Computed values

1. orthorhombic perovskite lead zirconate (No. 55), Ar interstitial defect (Ar_i): hybrid DFT (HSE06) (remark: this charge state isn't settled) nearest-neighbour Ar–O distance, charge state +2 2.52 Å, nearest-neighbour Ar–O distance, charge state 0 2.55 Å, nearest-neighbour Ar–O distance, charge state -2 2.50 Å
2. cubic Sc2O3 (Ia-3), interstitial Ar: DD-RSH-CAM nearest-neighbour Ar–O distance, charge state 0 2.43 Å, nearest-neighbour Ar–O distance, charge state -1 2.38 Å, nearest-neighbour Ar–O distance, charge state -2 2.36 Å
3. α-quartz germanium dioxide, Ar interstitial defect (Ar_i): hybrid DFT (HSE06) nearest-neighbour Ar–O distance, charge state 0 2.54 Å